DFT results

r²SCAN predicts that the (010) surface of KZrSe2F in P21/m (7.7 Å film) has an ionization potential of 5.59 eV.
GGA-PBEsol gives the (010) surface of LiFeAl2O6 in C2/m (8.4 Å film) (remark: not the ground state) an ionization potential of 6.39 eV.
r²SCAN+D3(BJ)-ATM gives monoclinic In2Ga3N3As2(010) in Cm, #8 (3.6 Å film) an ionization potential of 5.47 eV.
GGA-PBEsol predicts that rhombohedral CsScS2(11-20) in R3m, #160 (5.7 Å film) has an ionization potential of 3.93 eV.